Within BEEF-vdW, Cd4SSe2Te (R3m) (-1% biaxial strain in the (10-10) plane) is found to have a volume of 30.8 Å³/atom.
Within HSE06, Zr2Ge2TeSe (P4mm) is found to have a volume of 20.5 Å³/atom.
Within r2SCAN+D3(BJ), Au2AgCu (P4/mmm) is found to have a volume of 15.6 Å³/atom.
Within GGA-PBEsol, HgPb3Se3Te (R3m) is found to have a volume of 30.5 Å³/atom.